According to optB88-vdW, Y2GeSnO7 (Cm, No. 8) has a mean electron mass of 0.46 m_e. At the AM05 level, spinel CdIn2O4 (+0.8% (001) biaxial strain) shows a mean electron mass of 0.14 m_e. At the PBEsol level, TlAsF6 (R-3, No. 148) shows a mean electron mass of 1.01 m_e. According to PBEsol, LaLuAl2O6 (R32) has a mean electron mass of 1.57 m_e.